DFT results

hexagonal NbSi$_{2}$ (space group P6$_{2}$22, hexagonal), Ca$_{\mathrm{Si}}$ center, rich limits set by the pure elements or spontaneous vacancies, ignoring other compounds
functional: PBEsol on r²SCAN geometries
remark: not checked against measurements
solution energy of Ca under Nb-rich conditions, relative to bulk Ca: 2.48 eV
solution energy of Ca under Si-rich conditions, relative to bulk Ca: 3.47 eV

the gas-phase abstraction Ir(EtCp)(CO)2 + H → Ir(cyclo[C(CH2CH2)CHCHCHCH])(CO)2 + H2
functional: transition-state theory with Eckart tunneling on PBE0-D3(BJ)//ωB97X-D3(BJ)
remark: not checked against measurements
log10 k at 100 °C (high-pressure limit, k in cm³ molecule⁻¹ s⁻¹): -14.5
log10 k at 200 °C (high-pressure limit, k in cm³ molecule⁻¹ s⁻¹): -13.8
log10 k at 300 °C (high-pressure limit, k in cm³ molecule⁻¹ s⁻¹): -13.3
log10 k at 400 °C (high-pressure limit, k in cm³ molecule⁻¹ s⁻¹): -12.9

unsupported (111) nanosheet comprising 6 cationic layers of m-HfO$_{2}$ (P21/c), bare, doped with 1 Al for Hf and 1 interstitial H per 49 Å² cell, dopants in the second cation layer
functional: r²SCAN on r²SCAN+rVV10 geometries
remark: the same calculation in r2SCAN+rVV10 missed its lab check
energy change on moving Al from the slab center to the given site (negative if downhill): -0.199 eV per Al

AlN(10-10), with one NH2 on each top Al and one H on each top N, reaction N-H* + Ti(NMe2)4 → N-Ti(NMe2)3* + HNMe2 (first ligand exchange), 0.93 nm² cell
functional: HSE06-D3(BJ)//r²SCAN+rVV10
remark: not checked against measurements; other bonds change too
E(separated products) − E(separated reactants): 0.33 eV
ΔE (separated reactants → adsorbed products, before desorption): -0.37 eV
E$_{des}$ of the gas-phase product: 0.70 eV

densified amorphous SiO2, reaction Si-O + HCl → Si-Cl + H-O of one molecule with one Si-O bond, at one 1.63 Å bond picked as typical, with the attacked Si bonded to 4 O, and the leaving O to 2 Si at an angle of 124° to the bond
functional: PBE0-D3(BJ) on r²SCAN+rVV10 geometries
remark: barely checked against measurements; the glass is a bond-switching model; probably about 0.2 eV too low, to judge by coupled cluster on molecules; the attacked bond doesn't fully break
TS energy (relative to the isolated molecule and bare glass): 2.33 eV
energy barrier relative to the most stable pre-reaction complex at the bond: 0.94 eV

ZnO:Bi (P6₃mc) with [Bi] = 5.9×10²⁰ cm⁻³ (1.39% of Zn sites), periodic array of neutral dopants, at the undoped r2SCAN lattice
functional: r²SCAN
remark: the same calculation in HSE06 missed its lab check
spin-orbit-induced relative change in m*$_{opt}$ of the undoped host at equivalent rigid-band electron doping: 0.0 %

rutile GeO2 (space group P42/mnm), interstitial Ca, in the lowest form on its migration path
functional: HSE06
remark: a rival form or path lies close; not checked against measurements
relaxation volume of the defect with charge +2, electron chemical potential at the VBM: 25.6 Å³
relaxation volume ΔV$_{rel}$ of the +2 charge state, Fermi energy at the conduction band edge: 42.5 Å³

an O vacancy with added H near the interface of amorphous Al2O3 on amorphous SiO2, 5.2 Å into the amorphous Al2O3 from interface 1
functional: HSE06
remark: one site in one model; the glass itself may hold the carrier; includes a wider rearrangement of the stack; its depth differs with its charge; this method missed its lab check
(+1/-1) charge transition level above the a-Al$_{2}$O$_{3}$ VBM: 5.13 eV

the reaction SiH2Cl2* → SiHCl2* + H* on Co/Si-terminated CoSi(100) precovered with 3.2 Me-amd per nm², 1.56 nm² cell, Me-amd: N,N'-dimethylacetamidinate
functional: harmonic transition-state theory on optB88-vdW//rev-vdW-DF2
remark: the same calculation in rev-vdW-DF2 missed its lab check on clean surfaces' barriers; it may split as it lands; the layer has a lower arrangement that the search missed; only an estimate, as no saddle converged
log10 k$_{fwd}$ (s⁻¹) at 200 °C: 10.1
log10 k$_{fwd}$ (s⁻¹) at 300 °C: 10.2
log10 k$_{fwd}$ (s⁻¹) at 400 °C: 10.2

amorphous mixed oxide of indium, gallium and zinc in the atomic proportions 2:1:2, O atom (neighbours Ga at 1.91 Å (which has 4 O), Zn at 2.02 Å (4 O), Zn at 2.15 Å (4 O), In at 2.18 Å (5 O); 2.38 Å from the defect) at an O vacancy (charge +2; the missing O was bonded to 1 In, 1 Ga and 2 Zn; nearest metals Ga at 2.1 Å, Zn at 2.4 Å, In at 2.6 Å, Zn at 2.8 Å and In at 3.1 Å)
functional: HSE06 ΔSCF on r²SCAN geometries
remark: not checked against measurements; a learned potential made the glass; includes a lasting rearrangement of the glass; without the cell's charged background, about 0.2 eV higher per unit of positive charge
O 1s BE shift vs. mean O BE of the defect-free film: 1.15 eV

Nd-doped wurtzite GaN with Nd on 33.3% of cation sites, stress-free, one quasi-random Ga32Nd16N48 cell
functional: PBEsol
remark: the same calculation in r2SCAN+rVV10 missed its lab check
ε$_{∞}$,⊥: 7.29
ε$_{zz}$^∞ (z ∥ c): 7.28

an extra Co atom in amorphous SiO2 of ordinary density, built by bond switching, charge +1, mean over cells
functional: r²SCAN
remark: the glass is a bond-switching model
Bader charge on the cobalt (Co) atom before migration: 0.82 e
M$_{tot}$ at the migration IS: 2 Bohr magnetons
shortest interatomic distance to Co in the initial state of migration: 2.12 angstrom
distortion energy of the amorphous matrix in the initial state of migration: 0.54 eV

a-GaZnO (Ga:Zn = 1:5), O atom (bonded to 1 Ga and 3 Zn at 1.87 to 2.04 Å), defect-free, quenched sample 7
functional: HSE06 on r²SCAN geometries
remark: such values missed their lab check; a learned potential made the glass; the sign means little, as η is near 1
oxygen-17 quadrupolar coupling C_Q: -1.82 MHz

single-layer WS$_{2}$ with an amorphous HfO$_{2}$ overlayer, Hf atom (bonded to 6 O at 2.05 to 2.23 Å; 2.4 Å from the defect's centre; 5.6 Å into the amorphous HfO2 from the interface) at an O vacancy (charge +2; 6.2 Å into the amorphous HfO2 from the interface) in a stack
functional: PBEsol ΔSCF on HSE06+D3(BJ) geometries
remark: atoms' shifts narrowly missed their lab check; one small model of the interface; includes a wider rearrangement of the stack; the frozen core made Hf's shifts 21% too large in test molecules
Hf 4f core-level shift with respect to the mean binding energy in the interior of a-HfO$_{2}$ without the defect: 0.86 eV
Hf 4f initial-state shift with respect to the average binding energy in the interior of the amorphous HfO$_{2}$ without the defect: 0.92 eV
final-state contribution to the Hf 4f core-level shift relative to the mean line inside defect-free amorphous HfO$_{2}$: -0.06 eV

a single Pt adatom at a B step (with a triangular microfacet) of Hf(0001)
functional: transition-state theory on RPBE with PBEsol's prefactor
remark: the same calculation in r2SCAN+rVV10 missed its lab check on barriers; the program warned about an electronic state
ledge-diffusion hop rate per path along the step bottom at 25 °C: 3.4e+08 s⁻¹
ledge-diffusion hop rate per path along the step bottom at 100 °C: 1.8e+09 s⁻¹
ledge-diffusion hop rate per path along the step bottom at 250 °C: 1.2e+10 s⁻¹
ledge-diffusion hop rate per path along the step bottom at 400 °C: 3.3e+10 s⁻¹

m-HfO$_{2}$, Sr$_{\mathrm{Hf}}$–Ta$_{\mathrm{Hf}}$ center, charge -2, spin 1/2, about C1 symmetry, nucleus: Sr with 7 O at 2.28 to 2.47 Å, part of the defect, 3.32 Å from the atom with the most spin
functional: HSE06
remark: the isotropic part lacks core polarization
isotropic ⁸⁷Sr hyperfine coupling constant: -0.03 MHz
⁸⁷Sr anisotropic hyperfine coupling b (A∥ = a + 2b): -0.10 MHz

orthorhombic Ni$_{2}$Si (space group Pnma, orthorhombic), niobium impurity atoms dissolved, rich limits set by the pure elements or spontaneous vacancies, ignoring other compounds
functional: RPBE on r²SCAN geometries
remark: the same calculation in r2SCAN missed its lab check
activation energy for Ni-vacancy-mediated diffusion at equilibrium under Ni-rich conditions, referenced to the most stable site: 3.14 eV
equilibrium E$_{a}$ for Ni-vacancy-assisted diffusion from the ground-state site, Si-rich: 1.78 eV

bixbyite In$_{2}$O$_{3}$, W$_{\mathrm{In}}$–v$_{\mathrm{In}}$ center, charge +1, spin 1/2, on the In site with 6 O at a mean 2.18 Å and the In site with 6 O at a mean 2.19 Å, about C1 symmetry, nucleus: In with 6 O at 2.10 to 2.27 Å, 2.22 Å from the atom with the most spin
functional: DD-PBE0 on HSE06 geometries
remark: this charge is never the stable one
net spin within the atom's Voronoi cell: -0.006 electrons

formation of IrH(OH)Cl₃ from IrCl₃ and H₂O by gas-phase oxidative addition
functional: ωB97X-D3(BJ)
Hirshfeld charge on Ir in the product: 0.43 e

breaking of the Sn-O bond in a cluster model of SnO$_{2}$, Sn(OH)$_{3}$-OSn(OH)$_{3}$, on reaction with HF$_{2}$⁻ in the aqueous phase, 6 further explicit waters, etchant at 1 mol/L, a path on which the metal first binds the new group
functional: PBE0-D3(BJ)/SMD//B3LYP-D4
remark: this method missed its lab check; includes the metal's uptake of water; the metal may hold too few waters; forms with a further bridge, which can be much lower, were left out
Gibbs free energy of the third intermediate (bond intact, new non-water ligand on the metal) relative to the separated reactants at 25 °C: -89.5 kJ mol⁻¹
Gibbs free energy of the product complex relative to the separated reactants at 25 °C: -126.0 kJ mol⁻¹

acetic acid adsorbed on Si(111), with one F on each top Si atom, coverage 0.87 per nm², intact
functional: ωB97M-V//r²SCAN+rVV10
remark: not checked against measurements; an idealized termination
adsorption energy (negative if bound): -0.68 eV

reaction Al(CH3CH(CH2)CH3)2(N(CH3)2)* → Al(CH3CH(CH2)CH3)(N(CH3)2)* + CH3CH(CH2)CH3* on Al-terminated D023-ZrAl3(110)
functional: harmonic transition-state theory on RPBE//rev-vdW-DF2
remark: no saddle was found on the path
log10 k$_{fwd}$ (s⁻¹) at 200 °C: 9.8
log10 k$_{fwd}$ (s⁻¹) at 300 °C: 10.4
log10 k$_{fwd}$ (s⁻¹) at 400 °C: 10.8
common logarithm of the rate constant of the back reaction in s⁻¹ per site, at 300 °C and unit coverages: 4.5
log10 γ at 300 °C, γ = reaction probability per gas-surface collision: -6.2

monoclinic Al$_{7}$InN$_{8}$ (space group Cm, monoclinic), K$_{\mathrm{In}}$ center, an ordered alloy, with the pure elements as reservoirs
functional: HSE06
remark: not checked against measurements
charge-state -2 formation energy (E$_{F}$ at the VB maximum): 10.32 eV

GaP (F-43m) with Cd on 3.12% of the Ga sites (7.7×10²⁰ cm⁻³), periodic array of neutral dopants, at the undoped r2SCAN lattice, no spin-orbit coupling
functional: LAK on r²SCAN geometries
remark: the same calculation in HSE06 missed its lab check
calculated ΔE$_{g}$ on doping (host-like band edges): -0.074 eV

β-Ga$_{2}$O$_{3}$ (space group C2/m, monoclinic), Al$_{\mathrm{Ga}}$–v$_{\mathrm{O}}$ center, on the Ga site with 6 O neighbours at a mean 2.00 Å and the O site with 3 Ga neighbours at a mean 1.87 Å, net spin 1 μB at charge +1 and 0 μB at charge 0, in a metastable form at charge +1
functional: HISS
remark: one charge is never the lowest (negative U); the pair isn't bound at some charges; the host also self-traps holes; such values missed their lab check
E$_{em}$ for hole capture at q = 0 (vertical, if radiative): 1.27 eV
vertical photoionisation energy for hole release from charge state +1: 4.30 eV

a-InGaO (In:Ga = 1:1), O atom (bonded to 2 In and 1 Ga; 2.38 Å from the defect) at interstitial H (charge -1; as H on metal; nearest metals Ga at 1.7 Å, In at 1.9 Å, Ga at 2.9 Å, Ga at 3.0 Å and In at 3.5 Å)
functional: r²SCAN
remark: not checked against measurements; a learned potential made the glass; usually not the lowest form at this charge; without the cell's charged background, about 0.2 eV higher per unit of positive charge; with the core hole its sign may differ
O 1s binding energy shift in the initial-state approximation, relative to the O mean in the pristine film: -0.83 eV
defect-induced initial-state shift in the O 1s binding energy of the same atom: -0.11 eV

single Ni adatom on Ti(0001) with both in-plane lattice constants reduced by 3%
functional: RPBE
remark: not checked against measurements; probably depends on the cell's size; the clean slab's structure differs between functionals
lowest-barrier direction's hop activation energy: 0.153 eV

α-AlF$_{3}$(01$\bar{1}$2) plus one AlF$_{3}$ unit, reaction Al* + 3 F* + 2 Hacnac(g) → AlF(acnac)2(g) + 2 HF(g) (acnac = 4-iminopent-2-en-2-olate) at the added Al atom (originally bonded to 5 F), 1.92 nm² cell
functional: HSE06-D3(BJ)//r²SCAN+rVV10
remark: r2SCAN+rVV10 missed its lab check on which materials etch
overall reaction energy per removed atom: 2.29 eV

hexagonal La$_{2}$O$_{3}$ (space group P$\bar{3}$m1, trigonal), Ni$_{\mathrm{La}}$ center, charge -1, spin 1, about C3v symmetry, nucleus: Ni with 4 O at 2.00 to 2.03 Å, part of the defect and with the most spin
functional: r²SCAN on HSE06 geometries
net spin within the atom's Voronoi cell: 1.708 electrons

amorphous mixed oxide of indium, gallium and zinc in the atomic proportions 10:1:1, O atom (bonded to 3 In and 1 Zn; 3.14 Å from the defect) at an O vacancy holding one H (charge -1; as H on metal; the missing O was bonded to 4 In; nearest metals In at 2.0 Å, In at 2.0 Å, In at 2.5 Å, In at 2.5 Å and Zn at 3.4 Å)
functional: LAK on r²SCAN geometries
remark: such values missed their lab check; a learned potential made the glass; it may ionize in a larger cell; metals trap two of the electrons, and in HSE06 such forms are almost never as stable as charge +1
oxygen-17 quadrupolar coupling C_Q: 1.93 MHz

Ru(0001) surface with a (2×2) overlayer of O in hcp hollows at 0.25 ML coverage, band of the rock of CH3 bonded to O (2 modes per cell) at the reacting site after the step MeOH → OMe* + H* (MeOH dissociates at a bond to H), 1.0 nm² cell
functional: r²SCAN+rVV10
remark: such values missed their lab check in r2SCAN+rVV10; the product may have lower forms
ν̃_harm of the band's lowest-wavenumber component: 1146 cm-1
highest harmonic normal-mode frequency within the band: 1154 cm-1

cubic Mo$_{3}$Si (space group Pm$\bar{3}$n, cubic), Cr3Si-type structure, in tension along [100], other stresses relaxed
functional: r²SCAN
volumetric strain at a tensile strain of 15%: 8.7 %
volumetric strain at a tensile strain of 17.5%: 10.0 %